Within rVV10, VW3Se7Te (space group P3m1) is found to have a DOS within ~0.4 eV of EF of 0.228 states/eV per atom, a spin polarization around the Fermi energy of -21.05 %, a polycrystalline shear modulus in the Voigt-Reuss-Hill approximation of 30.55 GPa, a Hill-averaged Young's modulus of 75.72 GPa, an elastic stiffness c11 of 158.0 GPa and an elastic stiffness c12 of 36.96 GPa.

Within DFT-LDA, Mg4As2O (space group I4/mmm) is found to have a static dielectric constant κ of 28.5.

Within LAK, CeSnO4 (space group P4/nmm) (periodic 2/2 multilayer) is found to have a mean atomic volume of 12.4 Å³ per atom.

Ti2AgCuAl2 (space group P-6m2) was studied in EAM (force field) (remark: doubtful: it relaxed to a cell whose proportions differ from the given one's by over 8%), where its bulk elastic modulus equals 87 GPa.

Ga2GeSe (space group I-42d) was studied in GGA-PBEsol, where its hole conductivity effective mass (directional harmonic mean) equals 0.064 m_e, its polycrystalline shear modulus in the Voigt-Reuss-Hill approximation equals 32.13 GPa, its Hill-averaged Young's modulus equals 81.20 GPa, its elastic stiffness c11 equals 85.25 GPa and its elastic stiffness c12 equals 44.82 GPa.

Within DFT-LDA, Zr2TiNbN4 (space group P3m1) is found to have a mean atomic volume of 10.6 Å³ per atom.

Within B3LYP, Ba2AlTaO6 (space group Fm-3m) is found to have a calculated Eg of 5.46 eV.

Ba3GeS2O3 (space group R3m) was studied in HSE06 hybrid DFT (remark: doubtful: it includes the strain energy of another functional's geometry), where its enthalpy of formation equals -2.19 eV/atom.

L12-ordered CoPt3 (+2.4% shear, axes [110] and [001]) was studied in r2SCAN meta-GGA, where its average nearest-neighbor distance ⟨dNN⟩ equals 2.714 Å, its shortest Pt–neighbor distance in the first coordination shell equals 2.714 Å and its longest Pt bond length in the first coordination shell equals 2.760 Å.

Within PET-OMAD-S (machine-learned potential), Lu2AlGaW2O12 (space group P-3) is found to have a polycrystalline shear modulus in the Voigt-Reuss-Hill approximation of 61.48 GPa, a Hill-averaged Young's modulus of 149.7 GPa, an elastic stiffness c11 of 187.7 GPa, an elastic stiffness c12 of 58.23 GPa, an elastic stiffness c13 of 37.87 GPa and an elastic stiffness c33 of 158.3 GPa.

CdZn4O5 (space group R3m) (ε_biax = +1% in the (0001) plane) was studied in GGA-PBEsol, where its strain energy Es equals 1.538 meV atom⁻¹ and its average in-plane normal stress (+ tensile, − compressive) equals 1.958 GPa.

Within DFT-LDA, Sr6PtAg (space group Amm2) is found to have a DOS within ~0.2 eV of EF of 0.712 states/eV per atom.